ordered Hf0.4Zr0.6N in C2/m, No. 12, C-for-N substitution (C_N) (site 1 of 3), doped with 6.67% carbon
functional: PBE
lattice parameter a: 10.77 Å
lattice constant b: 3.235 Å
c: 7.941 Å
mean distance between the dopant and its 6 nearest neighbours: 2.270 Å
per-atom volume change ΔV/V_0: 0.550 %

WHfO5 in Pm, No. 6, ε_biaxial = -1%, strain plane (001) in the ordered-cell basis
functional: PBEsol
lattice parameter a: 3.836 Å
lattice constant b: 3.757 Å
c: 6.576 Å